Calculations on transfer of the cyclic CCH2CH2CHCHCH2CH2CH ligand from adsorbed Ru(cyclo[CCH2CH2CHCHCH2CH2CH])(CH2CHCH2)2 to the Ru(0001) surface, giving Ru(CH2CHCH2)2* and cyclo[CCH2CH2CHCHCH2CH2CH]* with RPBE//rev-vdW-DF2 (remark: this method puts whole depositions too far uphill) yield a reaction energy with each species adsorbed separately of -0.51 eV.